Calculated properties

At the RPBE//rev-vdW-DF2 level, surface-bound PO on silicon-terminated TaSi2(10-12) (remark: the same calculation in rev-vdW-DF2 missed its lab check; some starts fell apart, so it may be short-lived) shows a ΔEf (vs. H2O(g), PH3(g), H2(g)) of -0.50 eV.